DFT results

Compound & Symmetry & System & Functional & Remark & Result \\
\hline
interstitial O near the interface of amorphous HfO2 on amorphous InGaZnO4 & - & 3.8 Å into the amorphous HfO2 from interface 1, bonded to 3 Hf at charge +2, bonded to 1 Ga + 2 Hf + 1 In at charge -2 & HISS & one site in one model; a metastable level in HSE06; the defect moves or rebonds away from this site; not converged with the cell's size; the same calculation in HSE06 missed its lab check & +2/+1 CTL referenced to the VBM of amorphous InGaZnO$_4$ 2.50 eV \\
the reaction N2O* → N2* + O* on Mo(110) precovered with 10.7 CO per nm² & - & 1.12 nm² cell & RPBE//rev-vdW-DF2 & an adsorbed state may be short-lived; the layer rearranges into a higher form than its reference, and a lower one may exist; the reactant is unbound in this method, so this means little & E$_a$ from the adsorbed reactant 0.10 eV \\
a-InZnO (In:Zn = 1:1) & - & O atom (bonded to 2 In and 1 Zn at 1.93 to 2.19 Å), quenched, defect-free, sample ID 6 & LAK on r2SCAN geometries & such values missed their lab check; a learned potential made the glass & C_Q (e²qQ/h) of ¹⁷O 4.77 MHz \\
amorphous HfO$_2$ surface with an OH density of 6.7 nm⁻² & - & etch step *Hf + *OH + HCl(g) → *Hf-Cl + H2O(g) (HCl turning OH into H2O), 1.19 nm² slab cell & ωB97M-V//r2SCAN+rVV10 & not checked against measurements; a barrierless path may exist; a higher saddle may lie on the way; a lower path may exist; one patch of a glass that a learned potential made; the saddle covers only a later part of the step & E$_{TS}$ − E$_{IS}$ 0.00 eV; energy of the TS referenced to the separated reactants -0.40 eV \\
a-GaZnO (Ga:Zn = 2:1) & - & Ga atom (neighbours O at 1.82, 1.86 and 1.91 Å; H at 1.61 Å; nearest metal Ga at 3.06 Å; 1.61 Å from the defect) at an O vacancy with one H 3.6 Å away (charge -1; as H on metal; the missing O was bonded to 2 Ga and 1 Zn; the metals nearest to the vacant site are Ga at 1.5 Å, Ga at 1.6 Å, Zn at 2.1 Å, Ga at 3.2 Å and Ga at 3.2 Å) & HSE06 ΔSCF on r2SCAN geometries & not checked against measurements; a learned potential made the glass; metals trap two of the electrons; includes a lasting rearrangement of the glass; without the cell's charged background, about 0.2 eV higher per unit of positive charge & Ga 2p core-level binding energy shift relative to the Ga average in the defect-free film 0.17 eV \\
parallel bilayer MgCl$_2$/ZrS$_2$ with MgCl$_2$ uppermost, stacked AbC CaB & - & bottom-up stacking notation, uppercase anions, strained into a commensurate 1×1 cell & optB86b-vdW & not checked against measurements & energy difference ΔE from the AbC AbC configuration 58.95 meV per unit cell; interlayer distance between facing atomic planes 3.575 Å; Δφ (electrostatic potential in vacuum, above minus below) 119.5 mV \\
β-Ga2O3 & C2/m & Ca on Ga's site next to F on O's site, charge 0, on the O site with 3 Ga at 1.84 to 1.94 Å and the Ga site with 6 O at 1.94 to 2.07 Å & DFT-r2SCAN & such values missed their lab check & O 1s E$_B$(defective) − E$_B$(pristine) in the initial-state picture for an atom 3.1 Å from the defect centre 0.05 eV; O 1s E$_B$(defective) − E$_B$(pristine) in the initial-state picture for an atom 3.4 Å from the defect centre -0.51 eV; O 1s E$_B$(defective) − E$_B$(pristine) in the initial-state picture for an atom 3.6 Å from the defect centre 0.28 eV; O 1s E$_B$(defective) − E$_B$(pristine), initial state only, single atom, 3rd highest value of 3 kinds of site at 3.7 Å from the defect centre 0.02 eV; initial-state ΔE$_B$(O 1s) w.r.t. perfect crystal (one atom at r = 3.7 Å from defect center, 2nd highest value of 3 site types at this r) 0.11 eV; initial-state O 1s ΔBE referenced to the defect-free host (1 atom, distance to defect center 3.7 Å, algebraic maximum over 3 nonequivalent sites at that distance) 0.26 eV \\
NO/α-cristobalite SiO$_2$(101) with 4.9 Si–CH$_3$ nm⁻² & - & coverage 0.61 per nm², reacted: CH3NO (with CH3 from the surface, on Si) & rev-vdW-DF2//r2SCAN+rVV10 & not checked against measurements; other products may be lower & ΔE$_{ads}$, reactive, from the gas phase (exothermic < 0) -0.77 eV \\
bare GeO$_2$(110) in the rutile structure & - & ordered monolayer of the amine C4H11N (R-NH2 → RNH2*, R = butyl) & BEEF-vdW on rev-vdW-DF2 geometries & not checked against measurements; sensitive to the slab's thickness; a small difference, which magnifies errors; at one density or more, not every molecule is bonded to the surface & reaction energy ΔE$_r$ per molecule inserted into the monolayer (from 3.74 to 4.20 molecules/nm², negative if downhill) -1.5 eV \\
single Sn adatom on F-terminated Si(111) (one F per surface Si atom) & - & - & HSE06//r2SCAN+rVV10 & the same calculation in r2SCAN+rVV10 missed its lab check on barriers; the adatom is metastable, as it's lower once it enters or rearranges the surface; it may sink or react before it hops; an idealized termination & E$_d$ (hopping, easiest direction) 0.219 eV \\
SnF4(001) & - & ligand transfer F* + Sn(acac)2 → acac* + SnF(acac), which hands acac to a top Sn atom (originally bonded to 6 F), 1.65 nm² cell & RPBE//r2SCAN+rVV10 & not checked against measurements & reaction energy from the separated reactants to the separated products -0.40 eV; ΔE from separated reactants to adsorbed products, prior to desorption 0.12 eV; desorption energy of the product molecule -0.52 eV \\
O-site vacancy in 5:1 In:Nb amorphous oxide (cation atomic ratio) & - & mean of the values at the individual sites & HISS & a learned potential made the glass; not checked against measurements; single trapped electrons weren't searched, and may be lower in hybrids; some of its traps are shallow in r2SCAN, and may ionise in a larger cell; at some sites another trap is over 1 eV lower & (0/2+) thermodynamic transition level below the conduction band edge -0.01 eV; E$_{CBM}$ − ε(+2/0), with any energy-lowering hop made in each charge state -0.06 eV \\
O vacancy near where SiO$_2$ meets the (11$\bar{2}$0) face of 4H-SiC & - & 5.0 Å into the amorphous SiO2 from interface 1, total charge 0, reaction: Si-Si + H2 → Si-H + H-Si & HISS + transition-state theory with a kT/h prefactor & one path at one site in one model; not checked against measurements & lg(k$_f$/s⁻¹), ZPE-corrected, at 125 °C -12.3; lg(k$_f$/s⁻¹), ZPE-corrected, at 400 °C -1.8; zero-point-corrected log10 of the reverse reaction rate in s⁻¹ at 125 °C -28.9; zero-point-corrected log10 of the reverse reaction rate in s⁻¹ at 400 °C -11.6 \\
Ge-doped (11$\bar{2}$2)[1$\bar{1}$00] symmetric tilt GB in hcp Ru & - & substitutional at the most open Ru site, one solute per 0.95 nm² & DFT-r2SCAN & this method missed its lab check & energy change on moving the solute from a substitutional site in bulk Ru to the segregation site -0.34 eV \\
pristine Ir(111) & - & Cl atom (bonded to In, and to Ir of the surface; one of 2 alike) of intact adsorbed InCl3, surface concentration Γ = 0.98 nm⁻² & r2SCAN ΔSCF on r2SCAN+rVV10 geometries & its lab check passed, but had no case like this; at best metastable, as a reacted form is lower & Cl 2p3/2 binding energy (referenced to the Fermi level, calibrated to one measured line) 197.80 eV \\
aluminum nitride & - & strontium atom occupying an aluminum lattice site, charge +2, spin 3/2, about Cs symmetry, nucleus: Sr with 5 N at 2.26 to 2.93 Å, part of the defect, 2.3 Å from the atom with the most spin & PBEsol on HSE06 geometries & the ground state is unsure; rough, as it's sensitive to the k-mesh & ⁸⁷Sr QCC (eQV_zz/h) -3.22 MHz \\
a-InZnO (In:Zn = 2:1) & - & random atom, in the absence of defects & HSE06 ΔSCF on r2SCAN geometries & not checked against measurements; a learned potential made the glass & site-averaged In 3d CLS (16 sites, site BE minus mean In BE in the defect-free film) -0.06 eV; ΔBE(In 3d) relative to the In mean in the defect-free film (min of 16 sites) -0.41 eV; maximum ΔE$_B$(In 3d) over 16 sites, referenced to the mean for In in the defect-free film 0.61 eV; 1σ scatter in ΔE$_B$(In 3d) over 16 sites 0.28 eV; average In 3d chemical shift for indium bonded to 5 O (3 sites, relative to the mean indium binding energy in the defect-free film) 0.11 eV; average In 3d chemical shift for indium bonded to 6 O (12 sites, relative to the mean indium binding energy in the defect-free film) -0.16 eV \\
distorted, bare (100) slab of cubic TaN & - & surface Ta atom (bonded to 4 N, and to C of the adsorbate; 0.7 Å below the adsorbate-free surface's top heavy atom; one of 2 alike) beside reacted CF2 (split into C (on N and Ta) and 2 × F (on Ta)), surface concentration Γ = 0.65 nm⁻² & r2SCAN on r2SCAN+rVV10 geometries & the thin slab distorts; the surface is metastable, as it has a lower form; other products may be lower & ground-state QTAIM charge of Ta 1.75 e; Bader charge on Ta in the core-hole state, including the charge of the hole 1.22 e \\
H-Ge(111) with one Ge-H bond on each topmost Ge atom & - & recoil ejection of Ge from the surface, Ge kicked along the outward surface normal, bonded by 4 Ge-Ge bonds, 2.34 Å beneath the topmost atom, 1.25 nm² supercell, T = 0 K & HSE06 on r2SCAN geometries & the same calculation in r2SCAN missed its lab check on differences between elements' cohesive energies & unrelaxed binding energy of Ge (cost of removal as a neutral atom, all atoms fixed) 7.92 eV \\
the gas-phase dissociative ionization e⁻ + MnCp(CO)(PH3) → Mn(CO)(PH3)⁺ + Cp + 2 e⁻ & - & - & PBE0-D3(BJ)//ωB97X-D3(BJ) & not checked against measurements; a ground state's spin is unsure & thermochemical onset at 0 K 9.10 eV \\
wurtzite ZnO(0001) with a bridging hydroxyl coverage of 5.6 OH/nm² & - & reaction O-SnBr3* + H2O → O-SnBr2(OH)* + HBr (co-reactant's ligand exchange; following O-H* + SnBr4 → O-SnBr3* + HBr; the grafted Sn is bonded to one O and one OH of the surface), in-plane supercell area 1.08 nm² & RPBE//r2SCAN+rVV10 & not checked against measurements; other bonds change too; the polar slab has an unscreened field; the reference surface relaxed to a lower form & reaction energy from separated reactants to separated products 0.59 eV \\
amorphous 3:1:1 indium-gallium-zinc oxide & - & In atom (with a share of the trapped electrons; neighbours O at 2.10, 2.13, 2.21 and 2.22 Å; nearest metal Zn at 3.00 Å; 1.62 Å from the defect) at an O vacancy (charge 0; the missing O was bonded to 2 In and 2 Zn; nearest metals In at 1.6 Å, In at 1.8 Å, Zn at 2.3 Å, Zn at 2.5 Å and Zn at 3.2 Å) & LAK on r2SCAN geometries & such values missed their lab check, which had only other elements; a learned potential made the glass; includes a lasting rearrangement of the glass; the sign means little, as η is near 1 & quadrupole coupling constant C_Q of ¹¹⁵In -95 MHz; quadrupolar asymmetry parameter η$_Q$ 0.82 \\
a-Si$_2$N$_2$O (1.7 NH$_2$ nm⁻², 3.4 OH nm⁻², 3.4 NH nm⁻²) & - & etch step (*NH)2(*O)Si(OH) + H2O(g) → (*NH)(*O)Si(OH)2 + *NH2 (H2O breaking the Si-N back bond, with a neighbouring group of the surface as the proton's relay), cleavage of the 1.73 Å bond of the Si initially coordinated by O at 1.62 and 1.66 Å and N at 1.70 and 1.73 Å, cell area 1.18 nm² & rev-vdW-DF2//r2SCAN+rVV10 & not checked against measurements; one patch of a glass that a learned potential made; one site of one small amorphous model; the surface is metastable, as it has a lower form & binding energy of the reactant to the surface (negative if bound) -0.68 eV; product energy relative to the separated reactants at the best site found -0.85 eV \\
a shorted capacitor of polar (Pca21) ZrO2 (001) between Mo(110) electrodes & - & 8 cation planes thick, bcc Mo strained to fit the film, abrupt single-domain model, polarization counted from cubic fluorite, polarized from bottom to top, with one O moved from the film's outermost layer into the electrode at the bottom interface, one per 80 Å², neutral cell, planes counted from the interface that the polarization points away from & r2SCAN+rVV10 & not checked against measurements & defect-induced band-edge shift in cation plane 7 (referenced to E$_F$) 0.00 eV; defect-induced band-edge shift in cation plane 8 (referenced to E$_F$) -0.01 eV \\